Calculations on the band of the Si-O stretch of OH bonded to Hf and Si (mixed with the motion of the slab's own bonds; one mode per cell) at the reacting site before the step Hf-O-H* + ZrCl4 → Hf-O-ZrCl3* + HCl (earlier: HfCl4 binds at O-H and loses Cl as HCl, then H2O replaces the grafted group's Cl with OH, releasing HCl (three times)) on hydroxylated α-cristobalite SiO₂(101) (single silanols, 4.9 OH/nm²) (1.6 nm² cell) with rev-vdW-DF2 (remark: such values missed their lab check in r2SCAN+rVV10) yield a harmonic wavenumber of 835 cm⁻¹.

Calculations on the band of the Ge-Si stretch of SiH3 bonded to Ge (2 modes per cell) at the reacting site after the step Si2H6(g) → SiH3* + SiH3* (at the two atoms of one dimer (bare Ge and bare Ge)) on Si (001) (2×1 phase, H-capped elsewhere) (2.4 nm² cell) with rev-vdW-DF2 (remark: the product may have lower forms) yield an intensity-weighted band centre (harmonic) of 336 cm⁻¹.